Crystal  Case  Method  Remark  Result
gaseous Fe(acnac)3  acnac: 4-methylamino-3-penten-2-onato  ωB97M-V//PBE0-D3(BJ)  a ground state's spin is unsure  energy of the sextet relative to the doublet 8.5 kJ/mol; energy of the quartet relative to the doublet 45.4 kJ/mol
gaseous Mn(iPrCp)2  -  PBE0-D3(BJ)  a ground state's spin is unsure  energy of the sextet relative to the doublet -19.8 kJ/mol